We ran r²SCAN+rVV10 on CoCp2 adsorbed on bare C54-TiSi2(001) (undissociated, 0.64 molecules/nm²) (remark: partly dissociated, with a bond stretched by over 18%; the thin slab distorts; the surface is metastable, as it has a lower form) and found that its min. d(Co–Ti), adsorbate Co to surface Ti is 2.54 angstrom, its min. d(C–Ti), adsorbate C to surface Ti is 2.33 angstrom, its min. d(Co–Si), adsorbate Co to surface Si is 2.17 angstrom, its min. d(H–Ti), adsorbate H to surface Ti is 2.07 angstrom, its largest change in Co-C bond length on adsorption is 2.151 angstrom and its largest adsorption-induced change in C-C bond length is 0.047 angstrom.